InAl3P4 (P-43m), Ga on In's site, an ordered alloy by HSE06 => distance from the Ga atom to its nearest neighbour, P (charge 0) 2.38 Å, displacement of the Ga atom from the lattice site (charge 0) 0.00 Å